| Compound | Space group | System | Functional | Work function [eV] |
|---|---|---|---|---|
| ZnHfMg | P4/nmm | (100) surface, 4.8-Å-thick slab | optB88-vdW | 3.64 |
| PtCuCaGe₂ | I-4m2 | (100) surface, 4.2-Å-thick slab | rev-vdW-DF2 | 3.95 |
| PdTi2Ge2 | P4/mbm | (100) surface, 9.6 Å film | PBEsol | 3.82 |
| AuPdLaCa | F-43m | (110) surface, 12.7-Å-thick slab | r2SCAN+SOC | 2.72 |
| ZrTiPd2 | - | (110) film, about 13 Å thick (on the ordered crystal's own axes), with Pt for the outermost Pd | HISS | 3.91 |
| Sc₃As₂Se | Immm | (001) surface, 11.5-Å-thick slab | optB88-vdW | 3.82 |
| ZnMgSr | - | (001)-oriented film, approximately 8 Å thick, indexed in the ordered unit cell, with Eu on the outermost Sr sites | HSE06 | 2.29 |
| Ru₂VMg | P4/mmm | (110) surface, 6.3-Å-thick slab | HSE06 | 4.47 |